compound; system; theory; remark; result
aqueous oxidation of the Si-Si bond of SiH(OSiH3)(SiH3)-SiH3 (a cluster model of silicon's native oxide) by peracetic acid with HF; microsolvated by 3 additional waters, 1 M etchant with its components preassociated, oxidation via a stepwise route; LC-ωPBE-D3(BJ)/SMD//B3LYP-D4; "this method missed its lab check; the change with temperature is unreliable"; log10(k_Eyring/s⁻¹) per bond at 80 °C with 1 mol/L pre-associated etchant -4.5
the aqueous cleavage of the B-O bond of [BF3-OSiH3]⁻ (a cluster model of borosilicate glass) by acid hydrolysis with H3O⁺; 3 further explicit waters, etchant at 1 mol/L, direct path with no adduct; r2SCAN-D4/SMD//B3LYP-D4; "this method missed its lab check; the change with temperature is unreliable"; "log10(k_Eyring/s⁻¹) per bond at 80 °C with 1 mol/L etchant -3.1; log10(k_Eyring/s⁻¹) per bond at 160 °C with 1 mol/L etchant -1.5"
aqueous Y-O scission with HF as the etching species (YF2(H2O)-OY(OH)2(H2O) cluster for Y2O3); plus 3 explicit H2O, etchant conc. 1 M, route beginning with attachment of the incoming group to the metal; ωB97M-V/C-PCM//B3LYP-D4; "this method missed its lab check; the change with temperature is unreliable; the metal has fewer neighbors than in many solids, so may react far more easily than its film; the metal may hold too few waters; ωB97M-V's barriers on metals are below measured ones; forms with a further bridge, which can be much lower, were left out"; log10(k_Eyring/s⁻¹) per bond at 80 °C with 1 mol/L etchant 4.3
the aqueous cleavage of the Si-O bond of Si(OH)2F-OSi(OH)3 (a cluster model of SiO2) by HF; 1 further explicit water, etchant at 1 mol/L, associative path; LC-ωPBE-D3(BJ)/SMD//B3LYP-D4; "this method missed its lab check; the change with temperature is unreliable"; log10(k_Eyring/s⁻¹) per bond at 80 °C with 1 mol/L etchant 2.7
the aqueous cleavage of the Si-Ge bond of Si(GeH3)(OH)2-GeH3 (a cluster model of SiGe) by F⁻; 6 further explicit waters, etchant at 1 mol/L, associative path; LC-ωPBE-D3(BJ)/SMD//B3LYP-D4; "this method missed its lab check; the change with temperature is unreliable; ωB97M-V's barriers for Ge and SiGe are far above those from measured etch rates"; log10(k_Eyring/s⁻¹) per bond at 80 °C with 1 mol/L etchant 4.4
aqueous Si-O scission with H3PO4 as the etching species (SiH2(GeH3)-OH cluster for SiGe); with 3 extra water molecules treated explicitly, 1 mol L⁻¹ etchant, direct pathway involving no adduct; PBE0-D3(BJ)/SMD//B3LYP-D4; "this method missed its lab check; the change with temperature is unreliable"; "log10(k_Eyring/s⁻¹) per bond at 80 °C with 1 mol/L etchant 1.9; log10(k_Eyring/s⁻¹) per bond at 160 °C with 1 mol/L etchant 2.2"
H3PO4-induced Ti–O bond scission in Ti(OSiH3)2(OH)-OSiH3 (a cluster representing titanium silicate) in water; plus 3 explicit H2O, etchant conc. 1 M, route beginning with attachment of the incoming group to the metal; r2SCAN-D4/SMD//B3LYP-D4; "this method missed its lab check; the change with temperature is unreliable; rough, as its top isn't a saddle; the metal has fewer neighbors than in many solids, so may react far more easily than its film; the metal may hold too few waters; ωB97M-V's barriers on metals are below measured ones; forms with a further bridge, which can be much lower, were left out"; "log10(k_Eyring/s⁻¹) per bond at 80 °C with 1 mol/L etchant 5.4; log10(k_Eyring/s⁻¹) per bond at 160 °C with 1 mol/L etchant 6.3"
aqueous cleavage of the Si-F bond of Si(OSiH3)3-F (a cluster model of fluorinated SiO2) by OH⁻; 3 added explicit waters, c(etchant) = 1 mol/L, along the associative path; ωB97M-V/SMD//B3LYP-D4; "this method missed its lab check; rough, as its top isn't a saddle"; "log10(k_Eyring/s⁻¹) per bond at 25 °C with 1 mol/L etchant 5.9; log k_2 (Eyring, per bond, k_2 in M⁻¹ s⁻¹, 25 °C, infinite dilution) 5.9"
HCl-induced Ti–O bond scission in Ti(OH)3-OSi(OH)3 (a cluster representing titanium silicate) in water; pathway with the new ligand coordinating to the metal first, 3 additional explicit waters, preformed etchant complex at 1 mol/L; ωB97M-V/C-PCM//B3LYP-D4; "this method missed its lab check; the change with temperature is unreliable; the metal has fewer neighbors than in many solids, so may react far more easily than its film; the metal may hold too few waters; ωB97M-V's barriers on metals are below measured ones; forms with a further bridge, which can be much lower, were left out"; log10(k_Eyring/s⁻¹) per bond at 80 °C with 1 mol/L pre-associated etchant 5.4
acid-assisted hydrolytic rupture of the Si–Br bond in Si(SiH3)3–Br (a cluster mimicking halogen-etched silicon) by the H3O⁺ ion in aqueous media; 3 added explicit waters, c(etchant) = 1 mol/L, along the associative path; r2SCAN-D4/SMD//B3LYP-D4; "this method missed its lab check; the change with temperature is unreliable; rough, as its top isn't a saddle; probably too high, as the hydronium must stay beside the bond"; "log10(k_Eyring/s⁻¹) per bond at 80 °C with 1 mol/L etchant -1.3; log10(k_Eyring/s⁻¹) per bond at 160 °C with 1 mol/L etchant -0.6"
cleavage of the ring SiH(OH)(SiH2)5 at its SiH(OH)-SiH2 Si-Si bond by OH⁻ in water, as a cluster model for amorphous silicon; 3 added explicit waters, c(etchant) = 1 mol/L, along the associative path; r2SCAN-D4/SMD//B3LYP-D4; "this method missed its lab check; the change with temperature is unreliable"; log10(k_Eyring/s⁻¹) per bond at 80 °C with 1 mol/L etchant 4.2
aqueous Y-O scission with HCl as the etching species (Y(OH)F(H2O)-OY(OH)2(H2O) cluster for Y2O3); pathway with the new ligand coordinating to the metal first, 3 additional explicit waters, preformed etchant complex at 1 mol/L; LC-ωPBE-D3(BJ)/SMD//B3LYP-D4; "this method missed its lab check; the metal has fewer neighbors than in many solids, so may react far more easily than its film; the metal may hold too few waters; ωB97M-V's barriers on metals are below measured ones; forms with a further bridge, which can be much lower, were left out"; log10(k_Eyring/s⁻¹) per bond at 25 °C with 1 mol/L pre-associated etchant 4.8
wet-etch reaction in which liquid water breaks the Si-Si bond of silicon modeled as a Si(SiH3)F2-SiH3 cluster; in neat water with 2 additional explicit waters, associative route; DLPNO-CCSD(T)/CBS//B3LYP-D4 plus ωB97M-V/SMD solvation; "this method missed its lab check; the change with temperature is unreliable"; "common logarithm of the transition-state theory (TST) rate per bond per second in pure water at 80 °C -4.4; common logarithm of the transition-state theory (TST) rate per bond per second in pure water at 160 °C -2.8"
wet-etch step in which aqueous OH⁻ with N(CH3)4⁺ cleaves the Ge-Ge bond of Ge(GeH3)3-GeH3 (cluster model of Ge); explicit solvation by 3 extra waters, 1 molar etchant in preassociated form, direct channel, not via an adduct; r2SCAN-D4/SMD//B3LYP-D4; "this method missed its lab check; the change with temperature is unreliable; ωB97M-V's barriers for Ge and SiGe are far above those from measured etch rates"; log10(k_Eyring/s⁻¹) per bond at 80 °C with 1 mol/L pre-associated etchant -4.2
the aqueous cleavage of the Ge-Si bond of Ge(OH)F2-SiH3 (a cluster model of SiGe) by OH⁻; 3 further explicit waters, etchant at 1 mol/L, associative path; r2SCAN-D4/SMD//B3LYP-D4; "this method missed its lab check; the change with temperature is unreliable; ωB97M-V's barriers for Ge and SiGe are far above those from measured etch rates"; log10(k_Eyring/s⁻¹) per bond at 80 °C with 1 mol/L etchant -8.7
Si–N scission in SiCN by F⁻(aq) with NH4⁺(aq) (cluster model: Si(CH3)(OH)2-NHSiH3); microsolvated by 3 additional H2O, c(preassociated etchant) = 1 mol/L, associative path; LC-ωPBE-D3(BJ)/SMD//B3LYP-D4; "this method missed its lab check; the change with temperature is unreliable; ωB97M-V's Si-N barriers are far below those from measured etch rates"; log10(k_Eyring/s⁻¹) per bond at 80 °C with 1 mol/L pre-associated etchant 1.8
wet-chemical oxidation of the Si-C bond in a SiOCH low-k dielectric (Si(OH)2F-CH3 cluster) by aqueous H2SO5; microsolvated by 3 additional waters, 1 M etchant with its components preassociated, oxidation via a stepwise route; ωB97M-V/C-PCM//B3LYP-D4; "this method missed its lab check; the change with temperature is unreliable; probably too high, as this functional overestimates saddles with a long O-O bond"; "log10(k_Eyring/s⁻¹) per bond at 80 °C with 1 mol/L pre-associated etchant -9.6; log10(k_Eyring/s⁻¹) per bond at 130 °C with 1 mol/L pre-associated etchant -8.0"
In–As bond-breaking step in the wet etching of InAs (modeled by the In(OH)2(H2O)-AsH2 cluster) by CH3COOH(aq); plus 3 explicit H2O, etchant conc. 1 M, route beginning with attachment of the incoming group to the metal; ωB97M-V/SMD//B3LYP-D4; "this method missed its lab check; the change with temperature is unreliable; the metal has fewer neighbors than in many solids, so may react far more easily than its film; the metal may hold too few waters; ωB97M-V's barriers on metals are below measured ones"; log10(k_Eyring/s⁻¹) per bond at 80 °C with 1 mol/L etchant -2.6
Si–Si bond oxidation in Si(SiH3)(OH)2-SiH3 (Si cluster model) by aqueous HO2⁻; 2 additional explicit water molecules, 1 M etchant, stepwise oxidation; LC-ωPBE-D3(BJ)/SMD//B3LYP-D4; "this method missed its lab check; the change with temperature is unreliable"; log10(k_Eyring/s⁻¹) per bond at 80 °C with 1 mol/L etchant 5.8
the aqueous cleavage of the Sc-N bond of ScF2(H2O)-NHSc(OH)2(H2O) (a cluster model of ScN) by HCl; 3 further explicit waters, etchant at 1 mol/L, its parts already together, a path on which the metal first binds the new group; ωB97M-V/C-PCM//B3LYP-D4; "this method missed its lab check; the change with temperature is unreliable; the metal has fewer neighbors than in many solids, so may react far more easily than its film; the metal may hold too few waters; ωB97M-V's barriers on metals are below measured ones; forms with a further bridge, which can be much lower, were left out"; log10(k_Eyring/s⁻¹) per bond at 80 °C with 1 mol/L pre-associated etchant 3.4
Si(OSiH3)(OH)2–OSiH3 + H3O⁺(aq) (Si–O acid hydrolysis, SiO2 cluster model); 2 added explicit waters, c(etchant) = 1 mol/L, along the associative path; ωB97M-V/C-PCM//B3LYP-D4; "this method missed its lab check; the change with temperature is unreliable; probably too high, as the hydronium must stay beside the bond"; "log10(k_Eyring/s⁻¹) per bond at 80 °C with 1 mol/L etchant -0.7; log10(k_Eyring/s⁻¹) per bond at 160 °C with 1 mol/L etchant 0.1"
the aqueous cleavage of the Si-N bond of SiF3-NHSi(CH3)3 (a cluster model of SiCN) by F⁻; 3 further explicit waters, etchant at 1 mol/L, associative path; r2SCAN-D4/SMD//B3LYP-D4; "this method missed its lab check; the change with temperature is unreliable; ωB97M-V's Si-N barriers are far below those from measured etch rates"; log10(k_Eyring/s⁻¹) per bond at 80 °C with 1 mol/L etchant 7.3
Ge–O bond cleavage in Ge(OH)3-OSiH3 (a cluster model of SiGe oxide) by HF in aqueous solution; 1 extra explicit H2O, 1 M etchant, associative mechanism; PBE0-D3(BJ)/SMD//B3LYP-D4; "this method missed its lab check; the change with temperature is unreliable"; log10(k_Eyring/s⁻¹) per bond at 80 °C with 1 mol/L etchant 4.3
aqueous cleavage of the Si-O bond of Si(CH3)2-O in the ring Si(CH3)2O(SiH2O)2 (a cluster model of a low-k organosilicate) by HF2⁻; 3 added explicit waters, c(etchant) = 1 mol/L, along the associative path; PBE0-D3(BJ)/SMD//B3LYP-D4; "this method missed its lab check; the change with temperature is unreliable"; log10(k_Eyring/s⁻¹) per bond at 80 °C with 1 mol/L etchant -2.6
aqueous cleavage of the Si-C bond of SiF3-CH2SiH3 (a cluster model of SiC or SiCO) by OH⁻ with N(CH3)4⁺; microsolvated by 3 additional H2O, c(preassociated etchant) = 1 mol/L, associative path; r2SCAN-D4/SMD//B3LYP-D4; "this method missed its lab check; the change with temperature is unreliable"; log10(k_Eyring/s⁻¹) per bond at 80 °C with 1 mol/L pre-associated etchant -5.7
rupture of the Si–N linkage of SiH(OH)2-NHSiH3, a molecular model of silicon nitride, by HF together with HCl in aqueous medium; microsolvated by 3 additional H2O, c(preassociated etchant) = 1 mol/L, associative path; r2SCAN-D4/SMD//B3LYP-D4; "this method missed its lab check; the change with temperature is unreliable; ωB97M-V's Si-N barriers are far below those from measured etch rates"; log10(k_Eyring/s⁻¹) per bond at 80 °C with 1 mol/L pre-associated etchant 7.7
the aqueous cleavage of the Ge-Si bond of Ge(OH)-Si at a corner of a ten-atom cage cut from silicon and capped with H, as on a (111) face, with Si elsewhere (a cluster model of SiGe) by HF; 3 further explicit waters, etchant at 1 mol/L, direct path with no adduct; ωB97M-V/C-PCM//B3LYP-D4; "this method missed its lab check; the change with temperature is unreliable; ωB97M-V's barriers for Ge and SiGe are far above those from measured etch rates"; log10(k_Eyring/s⁻¹) per bond at 80 °C with 1 mol/L etchant -12.3
the aqueous cleavage of the Si-H bond of Si(OH)3-H by HF2⁻ with NH4⁺; 3 further explicit waters, etchant at 1 mol/L, its parts already together, associative path; r2SCAN-D4/SMD//B3LYP-D4; "this method missed its lab check; the change with temperature is unreliable"; log10(k_Eyring/s⁻¹) per bond at 80 °C with 1 mol/L pre-associated etchant 4.2
the aqueous cleavage of the Si-Si bond of SiH(SiH3)2-SiH3 (a cluster model of silicon) by HF; 4 further explicit waters, etchant at 1 mol/L, associative path; PBE0-D3(BJ)/SMD//B3LYP-D4; "this method missed its lab check; the change with temperature is unreliable"; log10(k_Eyring/s⁻¹) per bond at 80 °C with 1 mol/L etchant -7.4
the aqueous cleavage of the Si-O bond of Si(CH3)2-O in the ring Si(CH3)2O(SiH2O)3 (a cluster model of a low-k organosilicate) by HF; 3 further explicit waters, etchant at 1 mol/L, associative path; r2SCAN-D4/SMD//B3LYP-D4; "this method missed its lab check; the change with temperature is unreliable"; log10(k_Eyring/s⁻¹) per bond at 80 °C with 1 mol/L etchant -2.4
reaction of Sn(OH)3-OGa(OH)2(H2O) with HF in water breaking the Sn-O bond (cluster model of an In, Ga, Zn or Sn oxide such as IGZO or ITO); plus 3 explicit H2O, etchant conc. 1 M, route beginning with attachment of the incoming group to the metal; ωB97M-V/C-PCM//B3LYP-D4; "this method missed its lab check; the metal has fewer neighbors than in many solids, so may react far more easily than its film; the metal may hold too few waters; ωB97M-V's barriers on metals are below measured ones; forms with a further bridge, which can be much lower, were left out"; log10(k_Eyring/s⁻¹) per bond at 25 °C with 1 mol/L etchant 2.3
the aqueous cleavage of the Si-C bond of SiF3-CH2NH2 (a cluster model of a low-k film, as made or after a plasma) by HF; 3 further explicit waters, etchant at 1 mol/L, associative path; LC-ωPBE-D3(BJ)/SMD//B3LYP-D4; "this method missed its lab check; the change with temperature is unreliable"; log10(k_Eyring/s⁻¹) per bond at 80 °C with 1 mol/L etchant -5.0